Calculated properties

We ran G0W0@ωB97X-D3(BJ)//ωB97X-D3(BJ) on gaseous Co(tmeda) (name: (tetramethylethylenediamine)cobalt) (remark: not checked against measurements; a ground state's spin is unsure) and found that its electron binding energy of occupied level 7, numbered downward from the highest with degenerate levels taken together is 7.2 eV, its electron binding energy of occupied level 8, numbered downward from the highest with degenerate levels taken together is 8.0 eV, its electron binding energy of occupied level 9, numbered downward from the highest with degenerate levels taken together is 9.6 eV, its electron binding energy of occupied level 10, numbered downward from the highest with degenerate levels taken together is 10.1 eV, its electron binding energy of occupied level 11, numbered downward from the highest with degenerate levels taken together is 10.2 eV and its electron binding energy of occupied level 12, numbered downward from the highest with degenerate levels taken together is 10.5 eV. When gaseous Cu(O2CH) (name: (formato)copper) is calculated with G0W0@ωB97X-D3(BJ)//ωB97X-D3(BJ) (remark: not checked against measurements), the electron binding energy of occupied level 7, numbered downward from the highest with degenerate levels taken together is 11.7 eV, the electron binding energy of occupied level 8, numbered downward from the highest with degenerate levels taken together is 14.7 eV, the electron binding energy of occupied level 9, numbered downward from the highest with degenerate levels taken together is 15.5 eV, the electron binding energy of occupied level 10, numbered downward from the highest with degenerate levels taken together is 16.3 eV, the electron binding energy of occupied level 11, numbered downward from the highest with degenerate levels taken together is 19.6 eV and the electron binding energy of occupied level 12, numbered downward from the highest with degenerate levels taken together is 29.8 eV. When gaseous Cr(C2H4)(CO)4 (name: tetracarbonyl(ethylene)chromium) is calculated with G0W0@ωB97X-D3(BJ)//ωB97X-D3(BJ) (remark: not checked against measurements), the electron binding energy of occupied level 7, numbered downward from the highest with degenerate levels taken together is 13.9 eV, the electron binding energy of occupied level 8, numbered downward from the highest with degenerate levels taken together is 15.1 eV, the electron binding energy of occupied level 9, numbered downward from the highest with degenerate levels taken together is 15.2 eV, the electron binding energy of occupied level 10, numbered downward from the highest with degenerate levels taken together is 15.6 eV, the electron binding energy of occupied level 11, numbered downward from the highest with degenerate levels taken together is 15.9 eV and the electron binding energy of occupied level 12, numbered downward from the highest with degenerate levels taken together is 16.3 eV. We ran G0W0@ωB97X-D3(BJ)//ωB97X-D3(BJ) on gaseous Mo(allyl)3 (name: tris(allyl)molybdenum) (remark: not checked against measurements) and found that its electron binding energy of occupied level 7, numbered downward from the highest with degenerate levels taken together is 9.2 eV, its electron binding energy of occupied level 8, numbered downward from the highest with degenerate levels taken together is 10.1 eV, its electron binding energy of occupied level 9, numbered downward from the highest with degenerate levels taken together is 10.6 eV, its electron binding energy of occupied level 10, numbered downward from the highest with degenerate levels taken together is 12.1 eV, its electron binding energy of occupied level 11, numbered downward from the highest with degenerate levels taken together is 12.8 eV and its electron binding energy of occupied level 12, numbered downward from the highest with degenerate levels taken together is 13.0 eV.